Simulation summary

| Crystal | Space group | Case | Theory | Remark | Result |
|---|---|---|---|---|---|
| (Li, Sc) co-doped layered hexagonal ZnO with 25% Li and 25% Sc on the cation sites, layers held flat | - | no applied stress, one SQS realization with cell contents Zn$_{24}$Li$_{12}$Sc$_{12}$O$_{48}$ | DFT-PBEsol | not checked against measurements | total energy relative to the wurtzite structure 2.7 meV per formula unit |
| gas-phase reaction WOCl4(py) → WOCl4 + pyridine | - | py: pyridine | a collision-limit estimate on ωB97M(2)//PBE0-D3(BJ) | not checked against measurements | maximum possible log10 k∞ at 200 °C, k∞ in s⁻¹ 7.0; maximum possible log10 k∞ at 300 °C, k∞ in s⁻¹ 9.0; maximum possible log10 k∞ at 400 °C, k∞ in s⁻¹ 10.5 |
| β-Si3N4(0001) with 6.0 NH2 and 6.0 NH per nm² | - | band of the antisymmetric deformation of CH3 bonded to Si (4 modes per cell) at the reacting site after the step N-H* + SiMe3(NMe2) → N-SiMe2(NMe2)* + CH4, 1.5 nm² cell | DFT-PBEsol | such values missed their lab check in r2SCAN+rVV10; the product may have lower forms | intensity-weighted band center in the harmonic approximation 1387 cm^-1 |
| pair of neutral As and Pt atoms in vacuum | - | lowest-lying state found, measured from the free-atom dissociation limit | scalar-relativistic Hartree-Fock | not checked against measurements | V(r = 0.8 Å) 535.3 eV; V(r = 0.9 Å) 331.1 eV; V(r = 1 Å) 208.1 eV |
| amorphous InGaZnO4 | - | In atom (bonded to 5 O; 3.27 Å from the defect) at interstitial H (charge -1; as a hydroxyl; nearest metals Ga at 2.3 Å, In at 2.8 Å, In at 2.9 Å, In at 3.2 Å and In at 3.3 Å) | DFT-r2SCAN | not checked against measurements; a learned potential made the glass; it may ionize in a larger cell; metals trap two of the electrons, and in HSE06 such forms are almost never as stable as charge +1; without the cell's charged background, about 0.2 eV higher per unit of positive charge; with the core hole its sign may differ | ΔE$_B$(In 1s, initial state) with respect to the pristine-film In average -0.34 eV; In 1s BE shift (initial state only, same atom, defective minus pristine) -0.25 eV |
| wurtzite AlN | P63mc | B on Al's site, neutral, 1e20 defects/cm³, 300 K, relaxation-time approximation | r2SCAN + T-matrix and Boltzmann transport | this method missed its lab check | phonon frequency at 50% cumulative lattice thermal conductivity 4.3 THz; MFP below which phonons contribute 50% of the lattice thermal conductivity 430 nm |
| gallium phosphide | - | point defect H$_{\mathrm{P}}$, charge state 0, off-center H resembling a vacancy-interstitial pair, defect density 1e20 cm⁻³, RTA at 300 K | r2SCAN + T-matrix and Boltzmann transport | this method missed its lab check | phonon frequency at 50% cumulative lattice thermal conductivity 1.2 THz; MFP below which phonons contribute 50% of the lattice thermal conductivity 710 nm |
| t-HfO$_2$ (101) slab in vacuum (P42/nmc, 8 cation layers) | - | clean slab, indexed to a 3.6 × 3.6 × 5.2 Å bulk cell | r2SCAN+rVV10 | not checked against measurements; the k-mesh can miss a band edge | electron affinity from the bulk CBM, averaged over both surfaces 2.46 eV |
| a free-standing (101) film of 6 cation layers cut from tetragonal (P42/nmc) Hf0.5Zr0.5O2 | - | indexed on a 3.6 × 3.6 × 5.2 Å cell, Hf and Zr in alternate planes, bare, doped with 1 Ge for Hf per 45 Å² cell, dopants in the outermost cation layer | r2SCAN on r2SCAN+rVV10 geometries | the same calculation in r2SCAN+rVV10 missed its lab check | segregation energy from the film's middle (negative if favorable) 0.041 eV per Ge |
| gas-phase reaction SnCl3(NEtMe) → SnCl3(NHMe) + C2H4 | - | - | transition-state theory on CCSD(T)//PBE0-D3(BJ) | not checked against measurements | log10(k∞/s⁻¹) at 200 °C -16.9; log10(k∞/s⁻¹) at 300 °C -11.6; log10(k∞/s⁻¹) at 400 °C -7.9 |
| scission of CH$_3$CH$_2$CH$_2$CH$_2$* into CH$_3$CH$_2$CH$_2$CH* and H* on γ-TiAl(110) terminated by Al | - | - | r2SCAN+rVV10//rev-vdW-DF2 | the same calculation in rev-vdW-DF2 missed its lab check; the slab's lower magnetic state isn't used | activation energy from the adsorbed reactant 0.72 eV |
| bare Cu(111) | - | reaction benzotriazole → C6H5N3* (with its ring open), 0.88 nm² cell | RPBE//r2SCAN+rVV10 | r2SCAN+rVV10 missed its lab check on barriers | activation barrier relative to the adsorbed state 1.38 eV; TS energy relative to separated reactants 1.85 eV |
| gaseous PbH2 | - | name: lead dihydride | ωB97X-D3(BJ) | - | energy of zero-point vibrations 0.254 eV |
| thermal ALD of CuAl2 on Al-terminated θ-CuAl2(001) from [Cu(Me-amd)]2, then Al(CH3)3 | - | doses: 10 Pa for 2 s then 100 Pa for 10 s, with 5 s purges, Me-amd: N,N'-dimethylacetamidinate | a mean-field microkinetic model on r2SCAN+rVV10//rev-vdW-DF2 (worse than guessing on published processes) | this model missed its lab check; growth from the precursor alone may be false; the precursor already loosens a ligand as it lands; the model has no sink for the precursor's carbon, so any that stays limits growth; saturation is unsure, as dense layers rebuild the surface; the cycles deposit an excess of the co-reactant's metal, off the film's composition, with solid AlN favoured; the co-reactant alone keeps depositing its own metal | net growth per cycle (GPC) of Al at 400 °C 68 atoms/nm²; net growth per cycle (GPC) of Cu at 400 °C 3.2 atoms/nm² |
| one Hf atom on free-standing monolayer 1H-TaS2 with two S vacancies, one in each face and as close as they can be | - | - | rev-vdW-DF2 | not checked against measurements | penetration barrier through the sheet from the landing site 2.22 eV |
| α-cristobalite SiO2(101) with 4.9 single silanols per nm² | - | etch step (*O)2SiF2 + CHF3(g) → (*O)SiF3 + *OCHF2 (CHF3 breaking the Si-O back bond; once the site has reacted with 1 HF), 1.63 nm² cell | HSE06-D3(BJ)//r2SCAN+rVV10 with a CCSD(T) cluster correction | not checked against measurements | ΔE$_{ads}$ prior to reaction (< 0 when bound) -0.24 eV; ΔE$_{rxn}$ from isolated reactants to product 0.06 eV |
| gaseous TaCl3 | - | - | r2SCAN-D4//PBE0-D3(BJ) | a ground state's spin is unsure | singlet → triplet spin-state energy ΔE 2.1 kJ/mol |
| MFM capacitor at 0 V (ferroelectric: tetragonal P4mm PbTiO$_3$ (001), both electrodes: Pt (001)) | - | 13 cation planes thick, ending in TiO2, fcc Pt strained to fit the film, abrupt single-domain model | TASK on r2SCAN+rVV10 geometries | not checked against measurements; a band edge is near the Fermi level in r2SCAN+rVV10, so carriers may spill into the film | E$_⊥$ in the film (normal to the film plane, negative if opposing P) -2.4 MV/cm |
| ZrO$_2$ (polar orthorhombic, Pca2_1) co-doped with La on 6.25% and Al on 6.25% of cation sites, with charge-compensating vacancies on 3.12% of the O sublattice | - | no applied stress, random alloy modelled by one Zr$_{28}$La$_2$Al$_2$O$_{62}$ SQS, single-domain, axis convention: 1 the longest axis, 3 parallel to P on the fluorite-referenced branch | r2SCAN+rVV10 | not checked against measurements; the polar phase is strongly distorted | C$_{44}$ 60 GPa; C$_{55}$ 52 GPa; C$_{66}$ 80 GPa |
| SiF on δ-Ni$_2$Si(100), Ni-terminated, in the b < a < c axis setting | - | - | rev-vdW-DF2 | this method missed its lab check | energy of formation from HF(g), SiH$_4$(g) and H$_2$(g) -1.98 eV |
| gas-phase dissociative ionization e⁻ + SnMe3(CH2tBu) → SnMe3⁺ + CH2tBu + 2 e⁻ | - | - | ωB97M-V//ωB97X-D3(BJ) | not checked against measurements | thermochemical threshold at 0 K 9.21 eV |
| H at an interstitial site in amorphous In-Ga oxide (In:Ga = 1:2 at. ratio) | - | mean over 5 sites with 2 Ga around the site, Fermi level at the conduction band minimum, against ½H2 | DFT-HSE06 | a learned potential made the glass; not checked against measurements | defect formation energy ΔE$_f$(q = -1) with q = -1 limited to hydride geometries 1.15 eV |
| Σ37 (610)[001] symmetric tilt grain boundary in CsCl-type RhAl | - | - | DFT-PBEsol | not checked against measurements | excess energy of the grain boundary per unit area 1.291 J/m2 |
| Al2Ti | Cmmm | interstitial Ti, with the a axis shorter than b | DFT-r2SCAN | this method missed its lab check on diffusion in compounds; a lower path may exist; uses lower magnetic states in which it wasn't relaxed | energy barrier for migration in the a direction, E$_m$ 1.25 eV; Q$_a$ (E$_f$ + E$_m$), stoichiometric crystal at 300 °C 5.49 eV; migration barrier along b 2.35 eV; activation energy Q for diffusion ∥ b, defect formation energy plus migration barrier, stoichiometric compound at 300 °C 6.59 eV; migration barrier along the b axis relative to the lowest metastable state on the path 1.26 eV |